r²SCAN run on orthorhombic ZnP₂ (Pna2₁) finished: effective mass of electrons = 0.49 m0
GGA-PBEsol run on beta′-Mg₉Si₅, gallium replacing silicon (GaSi) (site 2 of 3), 1 out of 10 finished: ΔE_sub = 0.14 eV